Simulation summary

crystal; case; theory; remark; result
zinc-blende Si0.5Ge0.5; manganese at an interstitial site (Mn(i)), an ordered alloy, charge +2, spin 5/2, about Td symmetry, nucleus: Ge with 4 Si at 2.40 Å, 4.91 Å from the atom with the most spin, mean of 4 alike; r2SCAN on HSE06 geometries; the isotropic part lacks core polarization; "isotropic ⁷³Ge hyperfine constant -0.89 MHz; b(⁷³Ge) (hyperfine tensor with A∥ = a + 2b) -0.35 MHz"
amorphous In-Ga-O with In:Ga = 1:2; "O atom (neighbours Ga at 1.86 Å (which has 5 O), Ga at 1.93 Å (5 O), In at 2.44 Å (6 O); 2.87 Å from the defect) at an O vacancy (charge +2; the missing O was bonded to 1 In and 2 Ga; nearest metals Ga at 2.1 Å, Ga at 2.4 Å, Ga at 2.8 Å, In at 3.2 Å and Ga at 3.4 Å), 1 eV broadening, energy scale calibrated to ZnO's measured peak"; r2SCAN with a full core hole; "such values missed their lab check; a learned potential made the glass; includes a lasting rearrangement of the glass"; "O K-edge absorption threshold (taken at a cross-section of 0.25 Mb) 531.34 eV; O K-edge absorption centroid position in the 528–548 eV window 538.36 eV; O K-edge XAS peak position (1st of 4 peaks) 532.6 eV; E_peak (O K-edge XAS, 2nd of 4 peaks) 536.0 eV; O K-edge absorption peak energy (3rd of 4 peaks) 538.2 eV; O K-edge XAS peak position (4th of 4 peaks) 547.0 eV"